formula & system & theory & remark & result \\
\hline
B0.47N0.29Si0.24 glass (ρ = 2.443 g/cm³) & - & r2SCAN+rVV10 & a learned potential made the glass & modulus of elasticity 186.550 GPa; average coordination number Z 3.864; average distance between bonded atoms 1.779 Å; E_form -0.345 eV atom⁻¹; p 0.373 GPa \\
O0.6667Hf0.3333 glass & C_O, site-averaged & HSE06 & this method failed its lab check; a learned potential made the glass & effective on-site correlation energy U at charge +1 0.12 eV; effective on-site correlation energy U at charge 0 0.39 eV; effective on-site correlation energy U at charge -1 -0.24 eV \\